First-principles data

compound	space group	system	theory	remark	result
ordered Cd<sub>0.5</sub>Zn<sub>0.5</sub>SiP<sub>2</sub>	I-42m, No. 121	-	r2SCAN meta-GGA	-	magnetization M 0.00 μB/atom
CoSb<sub>2</sub>Zr<sub>6</sub>	P-62m, No. 189	-	r2SCAN meta-GGA	-	ΔH<sub>f</sub> -0.61 eV atom⁻¹
ordered Ba<sub>0.5</sub>Ca<sub>0.5</sub>Te<sub>2</sub>	P4/nbm, No. 125	(102)-oriented surface	r2SCAN meta-GGA	-	specific surface energy 0.42 J m-2
O<sub>16</sub>Sn<sub>7</sub>Ti	Immm, No. 71	-	HSE06 hybrid DFT	without LO-TO splitting	highest-frequency Γ mode without LO–TO splitting 783 cm-1
Ag3Ge5P6	I-43m	-	r2SCAN meta-GGA	-	magnetization M 0.00 μB/atom
Ba<sub>3</sub>Ir<sub>2</sub>O<sub>9</sub>	R-3c, No. 167	-	r2SCAN meta-GGA	-	shear modulus μ 32 GPa; elastic modulus 85 GPa
BCaO<sub>4</sub>Sc	Pnma, No. 62	-	an optimally tuned hybrid	-	calculated bandgap energy 7.34 eV
Cu<sub>3</sub>Ga	P6<sub>3</sub>/mmc, No. 194	-	revTPSS	-	mass density 9.05 g/cm³; density of states at the Fermi energy 0.31 per eV per atom
Ba<sub>5</sub>Bi<sub>3</sub>O	I4/mcm, No. 140	-	r2SCAN meta-GGA	-	magnetization M 0.00 μB/atom
CN<sub>4</sub>Si<sub>2</sub>	Aea2, No. 41	-	r2SCAN meta-GGA	-	ΔH<sub>f</sub> -0.77 eV atom⁻¹
BiSc<sub>2</sub>Te	Pbcm, No. 57	-	r2SCAN meta-GGA	-	B<sub>0</sub> 64 GPa
CoMgN<sub>2</sub>Sr	C2/m, No. 12	-	r2SCAN meta-GGA	-	magnetization M 0.00 μB/atom
CoMnP<sub>2</sub>	Pmc2<sub>1</sub>, No. 26	-	r2SCAN meta-GGA	-	volume 11.7 Å³ per atom
Y3Al2	P42/mnm	-	r2SCAN meta-GGA	-	volume 26.1 Å³ per atom
MgCN2	R-3m	-	HSE06 hybrid DFT	-	calculated bandgap energy 5.08 eV
GeSc<sub>4</sub>Se<sub>3</sub>	I4/mmm, No. 139	pair: Ge Se	PET-MAD, in a cluster expansion on structures that the potential relaxed and DFT didn't	not scaled to DFT	DFT-scaled ordering energy (ML potential cluster expansion) 17 meV per atom
O<sub>8</sub>SrZn<sub>7</sub>	P3m1, No. 156	-	Meep, on r2SCAN with the gap of HSE06	-	flat-lens zone efficiency at λ = 532 nm 29.1 %
GaPr<sub>3</sub>Te<sub>2</sub>	C2/m, No. 12	-	r2SCAN+rVV10	-	ΔH<sub>f</sub> -1.40 eV atom⁻¹
AlCa<sub>3</sub>N<sub>3</sub>	P2<sub>1</sub>/c, No. 14	-	r2SCAN meta-GGA	-	calculated bandgap energy 3.10 eV
AgBe2GaSe4(1 0 1)	#121	-	r2SCAN meta-GGA	-	specific surface energy 0.46 J m-2
SrYSi4N7	P63mc	-	r2SCAN meta-GGA	-	ε<sub>∞</sub> (r2SCAN) 4.71
NaO<sub>4</sub>V<sub>2</sub>	Pmmn, No. 59	-	HSE06 hybrid DFT	-	calculated minimum direct band gap 1.75 eV; mass density 3.75 g/cm³; signed distance to the hull of all other phases (positive above) 43 meV per atom
C<sub>2</sub>In<sub>3</sub>La<sub>9</sub>	P4/mmm, No. 123	-	r2SCAN meta-GGA	-	ΔH<sub>f</sub> -0.45 eV atom⁻¹
Sb<sub>5</sub>Sc<sub>6</sub>Te	C2/m, No. 12	-	r2SCAN meta-GGA	-	magnetization M 0.00 μB/atom